DFT results

Q: What does hybrid DFT (HSE06) give for a near-interface O vacancy with both H and F added, for a-HfO₂ on a-InGaZnO₄ (depth in a-HfO₂ = 5.7 Å, relative to interface 1) (remark: one site in one model; shallow levels aren't counted)?
A: The stable charge across the gap of amorphous InGaZnO4 is 2 e.